First-principles data

La3Mg2Ag (No. 123) was studied in r²SCAN, where its luminous transmittance T_lum for a 10 nm thin film equals 30 %, its energy width ΔE of the hyperbolic window equals 0.00 eV and its avg. Im ε_inter for λ from 800 to 2500 nm equals 34.
Within r²SCAN, Mg4Ag (No. 166) is found to have an Ag 4d orbital occupancy per atom of 9.9 and a DOS-weighted average of E − EF over occupied Ag 4d states of -5.22 eV.
Rb3Hg2MnCl9 (No. 164) was studied in r2SCAN+U+rVV10, where its mean atoms-in-molecules (AIM) basin volume for Rb equals 29.6 Å^3, its mean atoms-in-molecules (AIM) basin volume for Hg equals 18.7 Å^3, its mean atoms-in-molecules (AIM) basin volume for Mn equals 10.8 Å^3 and its mean atoms-in-molecules (AIM) basin volume for Cl equals 30.9 Å^3.
Within r²SCAN, Sr2Pt3Au4 (No. 69) is found to have a Vzz at the Sr nucleus of 3.81 ×10²¹ V/m², a η of the EFG at Sr of 0.15, a Sr NQCC (absolute value) of 28.1 MHz and a Sr NQR frequency ν_NQR (highest line) of 4.68 MHz.
Within r²SCAN, Eu2Si5N8 (No. 31) is found to have a net magnetization of 0.9 μB per atom.
Sr2ZnPdO5 (Cmc21) was studied in r²SCAN, where its mean atoms-in-molecules (AIM) basin volume for Sr equals 15.8 Å^3, its mean atoms-in-molecules (AIM) basin volume for Zn equals 10.5 Å^3, its mean atoms-in-molecules (AIM) basin volume for Pd equals 11.9 Å^3 and its mean atoms-in-molecules (AIM) basin volume for O equals 13.1 Å^3.
Sr6Bi2NSe (P21/c) was studied in r2SCAN+rVV10, where its Bi 6s orbital occupancy per atom equals 1.8, its DOS-weighted average of E − EF over occupied Bi 6s states equals -11.38 eV, its Bi 6p orbital occupancy per atom equals 4.8, its DOS-weighted average of E − EF over occupied Bi 6p states equals -2.82 eV, its N 2p orbital occupancy per atom equals 4.9 and its DOS-weighted average of E − EF over occupied N 2p states equals -2.98 eV.
EuAlH5 (No. 19) was studied in r²SCAN, where its Eu atomic magnetic moment μ(Eu) equals 6.68 Bohr magnetons.
Within r2SCAN+rVV10 shifted to the HSE06 gap, Nd3AlS6 (No. 36) (remark: 4f levels left out) is found to have a lowest photon energy with direct absorption coefficient α_dir ≥ 1 μm⁻¹ of 3.19 eV, a theoretical absorption edge offset above Eg of 0.23 eV, a lowest photon energy with direct absorption coefficient α_dir ≥ 10 μm⁻¹ of 3.65 eV, an α at 589 nm (direct transitions only) of 0.00 per μm and an ideal solar conversion efficiency of a 0.5 micron thick PV cell without phonon-assisted absorption of 3.0 %.
Within r2SCAN+SOC, Na2TaPN4 (No. 82) is found to have an energy separation of the spin-split valence bands of 120 meV, a conduction band spin-splitting energy of 0.00 meV and a spin-splitting coefficient αCB of 0.10 eV Å.
Within r²SCAN, Hf2TaRu5Si2 (No. 127) is found to have a Hf 5d contribution to N(EF) in states per eV per Hf atom of 0.21, a Ta 5d contribution to N(EF) in states per eV per Ta atom of 0.17, a Ru 4d contribution to N(EF) in states per eV per Ru atom of 0.47 and a Si 3p contribution to N(EF) in states per eV per Si atom of 0.080.
Within r2SCAN+rVV10, (H3O)UVO6 (No. 14) is found to have a G of 23.6 GPa, a modulus of elasticity of 60.4 GPa, a negative ratio of transverse to axial strain of 0.28, a density of 4.92 g cm⁻³, a bulk modulus of 40.7 GPa and a universal elastic anisotropy (AU) of 1.7.
TlC3ON3 (No. 15) was studied in r²SCAN, where its E_f equals 0.3 eV per atom.
Within r²SCAN, Mg5Tl2 (No. 72) is found to have a plasma energy of 5.11 eV, a root-mean-square Fermi velocity of 8.28 ×10⁵ m/s, a resistivity–mean free path product (ρλ) of 16.6 ×10⁻¹⁶ Ω m², a minimum unscreened plasma frequency of 4.84 eV, a maximum plasma frequency of 5.41 eV and a figure of merit ρλ along the optimal transport axis of 15.4 ×10⁻¹⁶ Ω m².
Within r²SCAN, NdNiSb2 (P4/nmm) is found to have a Nd 5d orbital occupancy per atom of 2.3, a DOS-weighted average of E − EF over occupied Nd 5d states of -2.61 eV, a Ni 3d orbital occupancy per atom of 9.0, a DOS-weighted average of E − EF over occupied Ni 3d states of -1.75 eV, a Sb 5s orbital occupancy per atom of 1.6 and a DOS-weighted average of E − EF over occupied Sb 5s states of -9.66 eV.
Ba2Sr3Au4 (No. 14) was studied in r²SCAN, where its plasma energy equals 2.04 eV, its root-mean-square Fermi velocity equals 2.97 ×10⁵ m/s, its resistivity–mean free path product (ρλ) equals 37.4 ×10⁻¹⁶ Ω m², its minimum unscreened plasma frequency equals 1.87 eV, its maximum plasma frequency equals 2.16 eV and its figure of merit ρλ along the optimal transport axis equals 34.0 ×10⁻¹⁶ Ω m².
Within r²SCAN, Pd2NiGa (Fmmm) is found to have an E_f of -0.4 eV per atom.
Within r²SCAN, Mg3AgSn2 (P4/mmm) is found to have a mean atoms-in-molecules (AIM) basin volume for Mg of 7.4 Å^3, a mean atoms-in-molecules (AIM) basin volume for Ag of 32.5 Å^3 and a mean atoms-in-molecules (AIM) basin volume for Sn of 37.8 Å^3.
Within r²SCAN, Ge3O4 (No. 135) is found to have a Bader partial charge averaged over Ge sites of 1.74 e and a Bader partial charge averaged over O sites of -1.31 e.
MgCdSeS (No. 156) was studied in r2SCAN+rVV10 shifted to the HSE06 gap, where its theoretical absorption edge offset above Eg equals 0.04 eV, its lowest photon energy with direct absorption coefficient α_dir ≥ 10 μm⁻¹ equals 3.84 eV, its α at 589 nm (direct transitions only) equals 0.00 per μm and its ideal solar conversion efficiency of a 0.5 micron thick PV cell without phonon-assisted absorption equals 12.6 %.
Within r²SCAN, SmZn2 (No. 74) (remark: metallic, and in good metals electrons carry most of the heat) is found to have a Wiedemann–Franz estimate of κe at T = 300 K of 13 W m⁻¹ K⁻¹, a Pugh's ratio B/G of 2.01, a longitudinal acoustic velocity of 3.73 km s⁻¹, a shear sound velocity of 2.04 km s⁻¹, a Debye-averaged speed of sound of 2.27 km s⁻¹, a T_Debye of 247 K and a minimum phonon thermal conductivity of 0.58 W m⁻¹ K⁻¹.
KCuFeCl5 (No. 15) was studied in r2SCAN+U+rVV10, where its hole effective mass at 12° from the c axis equals 1.6 m_0, its hole effective mass along b equals 2.3 m_0 and its hole effective mass mh* at 12° from the (100) normal equals 6.4 m_0.
Within r2SCAN shifted to the HSE06 gap, KPaV2O8 (No. 164) is found to have an ordinary refractive index at 589 nm of 1.92 and an index of refraction along c at a wavelength of 589 nm of 2.00.
Within r2SCAN+U, La2CoGeO6 (No. 14) is found to have an average cobalt spin moment with its induced spin polarisation included of 3 Bohr magnetons.